Computed values

According to DFT-PBE, Ag7PbP3S12 in P21/c (remark: it relaxed far from the starting structure) has a unit-cell edge length a of 10.998 Å, a b of 10.141 Å, a c lattice constant of 21.764 Å and an angle β between lattice vectors a and c of 119.51 degrees.
At the revPBE+D3 level, the potassium zinc tin selenide K2ZnSn2Se6 in P4/ncc, tetragonal shows a calculated smallest valence-to-conduction band separation at the same k-point of 1.57 eV.